First-principles data

formula, space group, case, method, remark, result, experiment
(21-30)-oriented CaIr3B2 surface, P6/mmm, -, DFT-r2SCAN, -, surface energy per unit area 2.39 J/m^2, -
BiInO2, R-3m, (01-18) surface, r2SCAN+rVV10, -, surface energy per unit area 0.98 J/m^2, -
YFeAl, Imma, -, DFT-r2SCAN, the magnetic order is undecided, total magnetic moment per atom 0.00 μ_B/atom, "YFeAl (MgZn2 type, P63/mmc): saturation moment per atom 0.033 μB"
CsGdS4, P4/nbm, -, r2SCANh, -, "r²SCANh bandgap Eg 2.07 eV; Eg,dir − Eg (r2SCANh) 0.27 eV", -